Calculated properties

the gas-phase dissociation Se(vinyl)Cl → SeCl + C2H3
functional: ωB97M-V//ωB97X-D3(BJ)
remark: not checked against measurements
bond dissociation energy at 0 K: 3.00 eV

CoCl2 + F channel of gas-phase CoFCl2 dissociation
functional: CCSD(T)//ωB97X-D3(BJ)
remark: not checked against measurements
bond dissociation energy at 0 K: 2.89 eV

gas-phase dissociation Sn(OH)(dmap) → Sn(OH) + dmap, dmap: 1-dimethylamino-2-propoxo
functional: PBE0-D3(BJ)//ωB97X-D3(BJ)
remark: not checked against measurements
bond dissociation energy at 0 K: 3.94 eV

the gas-phase dissociation CrOF2 → CrF2 + O
functional: CCSD(T)//ωB97X-D3(BJ)
remark: not checked against measurements; some of this molecule's thresholds have a large triples correction
bond dissociation energy at 0 K: 5.16 eV

gas-phase dissociation GaMe3(NCMe) → GaMe2(NCMe) + CH3, NCMe: acetonitrile
functional: r2SCAN-D4//ωB97X-D3(BJ)
remark: not checked against measurements
bond dissociation energy at 0 K: 3.01 eV

the gas-phase dissociation (CF3)2CO → CF3CO + CF3, parent molecule: hexafluoroacetone
functional: CCSD(T)//ωB97X-D3(BJ)
remark: not checked against measurements
bond dissociation energy at 0 K: 3.53 eV

Se(SiH3) + H channel of gas-phase SeH(SiH3) dissociation
functional: CCSD(T)//ωB97X-D3(BJ)
remark: not checked against measurements
bond dissociation energy at 0 K: 3.27 eV

gas-phase dissociation MgMe → Mg + CH3
functional: B2GP-PLYP-D3(BJ)//ωB97X-D3(BJ)
remark: not checked against measurements
bond dissociation energy at 0 K: 1.03 eV

the gas-phase dissociation FeH2(CO)2 → FeH2(CO) + CO
functional: B2GP-PLYP-D3(BJ)//ωB97X-D3(BJ)
remark: not checked against measurements; a ground state's spin is unsure
bond dissociation energy at 0 K: 1.64 eV

YI2 + I channel of gas-phase YI3 dissociation
functional: ωB97M-V//ωB97X-D3(BJ)
remark: not checked against measurements
bond dissociation energy at 0 K: 3.83 eV

ZrCl2(OCH2CF3) + Cl channel of gas-phase ZrCl3(OCH2CF3) dissociation
functional: B2GP-PLYP-D3(BJ)//ωB97X-D3(BJ)
remark: not checked against measurements
bond dissociation energy at 0 K: 5.01 eV

vapor-phase Ge(SH)2 splitting into neutral Ge(SH) and SH fragments
functional: CCSD(T)//ωB97X-D3(BJ)
remark: not checked against measurements
bond dissociation energy at 0 K: 3.24 eV

the gas-phase dissociation PtBr2(CO)2 → PtBr(CO)2 + Br
functional: r2SCAN-D4//ωB97X-D3(BJ)
remark: not checked against measurements
bond dissociation energy at 0 K: 2.88 eV

the gas-phase dissociation RuF6 → RuF5 + F
functional: B2GP-PLYP-D3(BJ)//ωB97X-D3(BJ)
remark: not checked against measurements
bond dissociation energy at 0 K: 1.95 eV

gas-phase dissociation IrCp(NMe3) → Ir(NMe3) + Cp
functional: PBE0-D3(BJ)//ωB97X-D3(BJ)
remark: not checked against measurements
bond dissociation energy at 0 K: 3.50 eV

the gas-phase dissociation CO(OH)2 → HOCO + OH, parent molecule: carbonic acid
functional: PBE0-D3(BJ)//ωB97X-D3(BJ)
remark: not checked against measurements
bond dissociation energy at 0 K: 4.74 eV

CHFI + Br channel of gas-phase CHFBrI dissociation
functional: r2SCAN-D4//ωB97X-D3(BJ)
remark: not checked against measurements
bond dissociation energy at 0 K: 2.64 eV

gas-phase dissociation Mo(O)MeCl → MoOCl + CH3
functional: CCSD(T)//ωB97X-D3(BJ)
remark: not checked against measurements; some of this molecule's thresholds have a large triples correction
bond dissociation energy at 0 K: 2.76 eV

vapor-phase AlCl(NCO) splitting into neutral AlCl and NCO fragments
functional: CCSD(T)//ωB97X-D3(BJ)
remark: not checked against measurements
bond dissociation energy at 0 K: 3.14 eV

vapor-phase InCl2(NiPr2) splitting into neutral InCl2 and NiPr2 fragments
functional: r2SCAN-D4//ωB97X-D3(BJ)
remark: not checked against measurements
bond dissociation energy at 0 K: 2.14 eV

vapor-phase AlCl2(OH) splitting into neutral AlCl2 and OH fragments
functional: PBE0-D3(BJ)//ωB97X-D3(BJ)
remark: not checked against measurements
bond dissociation energy at 0 K: 5.17 eV

SiBrI2 + I channel of gas-phase SiBrI3 dissociation
functional: r2SCAN-D4//ωB97X-D3(BJ)
remark: not checked against measurements
bond dissociation energy at 0 K: 2.71 eV

gas-phase dissociation MoO2(Me-amd) → MoO(Me-amd) + O, Me-amd: N,N'-dimethylacetamidinato
functional: B2GP-PLYP-D3(BJ)//ωB97X-D3(BJ)
remark: not checked against measurements
bond dissociation energy at 0 K: 7.10 eV

gas-phase dissociation CuH(acac) → Cu(acac) + H, acac: acetylacetonato
functional: ωB97M-V//ωB97X-D3(BJ)
remark: not checked against measurements; the double hybrid and the other functionals disagree
bond dissociation energy at 0 K: 1.87 eV

FeI(CO)3 + I channel of gas-phase FeI2(CO)3 dissociation
functional: r2SCAN-D4//ωB97X-D3(BJ)
remark: not checked against measurements; a ground state's spin is unsure
bond dissociation energy at 0 K: 1.35 eV

gas-phase dissociation HfCl(NMe2)2 → Hf(NMe2)2 + Cl
functional: B2GP-PLYP-D3(BJ)//ωB97X-D3(BJ)
remark: not checked against measurements
bond dissociation energy at 0 K: 5.21 eV

gas-phase dissociation HNEtMe → NHEt + CH3, parent molecule: ethylmethylamine
functional: PBE0-D3(BJ)//ωB97X-D3(BJ)
remark: not checked against measurements
bond dissociation energy at 0 K: 3.33 eV

gas-phase dissociation AuMe(PH3) → Au(PH3) + CH3
functional: B2GP-PLYP-D3(BJ)//ωB97X-D3(BJ)
remark: not checked against measurements
bond dissociation energy at 0 K: 3.22 eV

the gas-phase dissociation SiCl2(OH) → SiCl2 + OH
functional: ωB97M-V//ωB97X-D3(BJ)
remark: not checked against measurements
bond dissociation energy at 0 K: 3.39 eV

gas-phase dissociation n-C3F7 → C2F5 + CF2, parent molecule: heptafluoropropyl radical
functional: ωB97M-V//ωB97X-D3(BJ)
remark: not checked against measurements
bond dissociation energy at 0 K: 2.22 eV

Si2H5 + H channel of gas-phase Si2H6 dissociation
functional: B2GP-PLYP-D3(BJ)//ωB97X-D3(BJ)
remark: not checked against measurements
bond dissociation energy at 0 K: 3.69 eV

the gas-phase dissociation LaH2(OH) → LaH(OH) + H
functional: ωB97M-V//ωB97X-D3(BJ)
remark: not checked against measurements
bond dissociation energy at 0 K: 2.96 eV